First-principles data

Mo(110)/wz-Al0.67Sc0.33N(0001)/Mo(110) heterostructure under short-circuit conditions, 8 cation planes thick, ordered alloy with zigzag chains of the rarer cation, bcc Mo strained to fit the film, single domain, with Y in place of all the outermost cations at its top interface, polarized away from the top interface / r2SCAN+rVV10 (remark: not checked against measurements; carriers spilled into the film in r2SCAN+rVV10, so barriers and fields reflect a pinned band edge, not the interface) / out-of-plane polarization P_z of the film's central structure, evaluated at zero field with the nonpolar layered hexagonal phase as the reference: 115.2 μC cm⁻² / mid-film electric displacement: 121.0 μC cm⁻²
ZrO2 (tetragonal, P42/nmc, (100) orientation) between the N-terminated (111) faces of two TiN electrodes shorted together, 8 cation planes, same lattice as the polar phase, pseudocubic indices, fourfold axis parallel to the film plane along the polar phase's long axis, rock-salt TiN electrodes strained onto the film, abrupt monodomain / r2SCAN+rVV10 (remark: not checked against measurements; an electrode reconstructed) / zero-field surface-normal polarization of the local structure at mid-thickness (cubic fluorite taken as P = 0): 3.1 μC cm⁻² / mid-film electric displacement: 3.1 μC cm⁻² / perpendicular strain ε_⊥ at the centre of the film, measured from bulk with the same in-plane lattice: 0.3 %